Crystal	System	Theory	Remark	Mo 3d5/2 BE (vs. EF, one-point calibration to experiment) [eV]	ΔEB(Mo 3d5/2) relative to the substrate line [eV]
clean (110) surface of molybdenum	surface Mo atom (bonded to 10 Mo, and to Mo of the adsorbate; level with the adsorbate-free surface's top heavy atom) beside intact adsorbed Mo(NMe2)4, 0.89 nm⁻² coverage	PBEsol ΔSCF on r2SCAN+rVV10 geometries	its lab check passed, but had no case like this; partly dissociated, with a bond stretched by over 18%	227.73	-0.17